DFT results

Task: estimate the GAM result for Mn2Co2SiGe [Pmn21] (remark: doubtful: it includes the strain energy of another functional's geometry).
Answer: mixing energy relative to MnCoSi and MnCoGe in the Pnma structure 9.289 meV per atom